Ga_Si defect in the topmost plane of the Si-terminated (021) surface of ZrSi2, axes labelled so that c < a < b by rev-vdW-DF2 => signed vertical distance of Ga above the clean slab's top atoms 0.26 Å, deviation of the gallium atom from the regular lattice position 0.26 Å, Ga–Si NN distance 2.52 Å, Ga–Zr NN distance 2.89 Å, Bader charge on Ga -0.36 e, maximum host-atom displacement 0.08 Å
a-GaZnO (Ga:Zn = 2:1), Zn atom (bonded to 4 O; 3.25 Å from the defect) at interstitial H (charge -1; as a hydroxyl; nearest metals Zn at 2.4 Å, Ga at 2.4 Å, Ga at 2.4 Å, Zn at 2.5 Å and Ga at 2.6 Å) by r2SCAN (remark: not checked against measurements; a learned potential made the glass; metals trap two of the electrons; includes a lasting rearrangement of the glass; without the cell's charged background, about 0.2 eV higher per unit of positive charge; with the core hole its sign may differ) => Zn 1s binding energy shift in the initial-state approximation, relative to the Zn mean in the pristine film -0.04 eV, ΔE_B(Zn 1s, initial state) with respect to the same site in the defect-free cell 0.14 eV
aluminum on the zirconium site near the interface of a-ZrO2 on a-Al2O3, 6-coordinated site (all O) in amorphous ZrO2, 4.7 Å away from interface 1 by HISS (remark: one site in one model; a metastable level in HSE06; involves a charge at which the stack's own anions bond to each other; not converged with the cell's size; the same calculation in HSE06 missed its lab check) => thermodynamic transition level ε(+1/0) relative to the valence band maximum of amorphous ZrO2 1.95 eV
corundum (aluminium oxide), Si_Al–Si_Al, charge -1, spin 1/2, about C3 symmetry, nucleus: Al with 6 O at 1.84 to 2.03 Å, 3.16 Å from the atom with the most spin, mean of 3 alike by HSE06 (remark: this charge is never the stable one) => e²qQ/h of ²⁷Al 2.47 MHz, η 0.71, Voronoi spin population of the atom 0.003 electrons, PAW-sphere s spin population of the atom 0.001 electrons, N_p↑ − N_p↓ in the atom's PAW sphere 0.001 electrons